| Formula | Space group | System | Functional | Remark | Result |
|---|---|---|---|---|---|
| Ir2MoTi3 | Cmmm | - | PBEsol | - | density of states within about 0.2 eV of the Fermi level 0.437 states/eV per atom |
| CoNb4As | P4/mcc | (101) slab, 3.9 Å film | r2SCAN | - | density of states within about 0.2 eV of the Fermi level 0.859 states/eV per atom |
| Zn5Se3Te2 | R3m | - | BLYP | - | hole mass (harmonic mean over directions) 0.211 m_e |
| Bi2CuPd9 | P4/mmm | - | PBEsol | - | density of states within about 0.4 eV of the Fermi level 0.676 states/eV per atom |
| OsTiSr2O6 | Fm-3m | neutral strontium monovacancy, 40-atom cell, from the pure elements | HSE06 | doubtful: it includes the strain energy of another functional's geometry | defect formation energy 5.5 eV |
| AgZn4 | I4/mmm | neutral Ag vacancy, 25-atom cell | PBEsol | - | density of states within about 0.4 eV of the Fermi level 0.281 states/eV per atom |
| GaIn5NAs5 | P1 | neutral indium monovacancy (site 3 of 5), 24-atom cell | r2SCAN+rVV10 | - | computed gap between filled and empty levels 0.000 eV |
| CuSr2O2Cl | R-3m | fluorine-on-oxygen substitution, 1 in 8 | r2SCAN | - | substitution energy 0.6 eV |